Computed values

According to DFT (r2SCAN), a Sr_Cd center in ilmenite cadmium metastannate (1-in-8 replacement) has an a-axis length of 5.493 Å, a c-axis lattice parameter of 15.17 Å, an average bond length at the dopant site (6 nearest neighbors) of 2.457 Å and a volumetric strain based on volume per atom of 1.621 %.

At the DFT (r2SCAN) level, the (100) facet of orthorhombic YCoSn (space group Pnma, No. 62) (7.2 Å thick film) shows an electron work function of 4.39 eV.